DFT results

CuHg2BS4 in I-4, (102) surface, ending in 2 S over CuHg2BS, from the bulk band edges / HSE06 hybrid DFT / CBM depth below vacuum 4.73 eV
SrCa₈Sb₆ in R3̄, (101̄0) facet, terminated by SrCa₈Sb₆ over SrCa₈Sb₆, from the bulk band edges / HSE06 hybrid DFT / CBM depth below vacuum 2.46 eV
monoclinic potassium hexachlorostannate, (011) facet, terminated by KCl over 4 Cl, from the bulk band edges / r²SCAN+rVV10 / CBM depth below vacuum 4.19 eV
La₂AgP₂O in C2/m, (201̄) facet, terminated by La over P, from the bulk band edges / HSE06 hybrid DFT / CBM depth below vacuum 3.57 eV
AgAlTeS in I212121, (101) surface, ending in Te over Al, from the bulk band edges / r²SCAN+rVV10 / CBM depth below vacuum 4.20 eV
ordered GaSb₀.₅P₀.₅ in I4̄2d, (110) facet, terminated by Ga over SbP, from the bulk band edges / r2SCAN meta-GGA / CBM depth below vacuum 3.74 eV
Ba₂Pd(AsO₄)₂ in C2/m, (101̄) facet, terminated by O over O, from the bulk band edges / r2SCAN meta-GGA / CBM depth below vacuum 4.36 eV
CdGa₄As₄S in R3m, (011̄20) facet, terminated by CdGa₄As₄ over S, from the bulk band edges / r2SCAN meta-GGA / CBM depth below vacuum 4.28 eV
barium pyrovanadate (Ba₂V₂O₇) in C2/m, (110) facet, terminated by O over O and Ba, from the bulk band edges / r2SCAN meta-GGA / CBM depth below vacuum 2.31 eV
GaAlSb2 in I-42d, (001) surface, ending in half a plane of Sb over GaAl, from the bulk band edges / r²SCAN+rVV10 / CBM depth below vacuum 3.83 eV
ordered Hg₀.₂₅Cd₀.₇₅Te in I4̄2m, (110) facet, terminated by HgCdTe₂ over Cd₂Te₂, from the bulk band edges / HSE06 hybrid DFT / CBM depth below vacuum 4.50 eV
tetragonal calcium titanate perovskite, (101) facet, terminated by half a layer of CaO over O, from the bulk band edges / r2SCAN meta-GGA / CBM depth below vacuum 4.09 eV
HfO2 in Pca21, (100) surface, ending in O over O and Hf, from the bulk band edges / HSE06 hybrid DFT / CBM depth below vacuum 2.67 eV; vs expt.: HfO2 (phase not stated): electron affinity 2.7 eV
RbNTeO3F4 in P-1, (100) surface, ending in O over O, half a plane of N2F4 and Rb, from the bulk band edges / r2SCAN meta-GGA / CBM depth below vacuum 3.98 eV
BaLaAgTe₃ in Cmcm, (011) facet, terminated by Ag over Te, from the bulk band edges / HSE06 hybrid DFT / CBM depth below vacuum 4.01 eV
BaY₂ZnO₅ in Pnma, (100) facet, terminated by 2 O over Y, from the bulk band edges / r2SCAN meta-GGA / CBM depth below vacuum 0.68 eV